Calculated properties

β-Zr in Im-3m by rev-vdW-DF2 (remark: doubtful: it includes the strain energy of another functional's geometry) => total-energy difference E − E_P6/mmm 79.97 meV atom⁻¹
monoclinic Pb2Si2CGe3 in Pm, #6 by DFT (r2SCAN) => theoretical density 6.388 g cm⁻³, average nearest-neighbour interatomic distance 2.250 Å, lattice constant a 5.711 Å, lattice parameter b 3.984 Å, cell parameter along the c axis 8.002 Å, angle β between the conventional lattice vectors a and c 90.30 degrees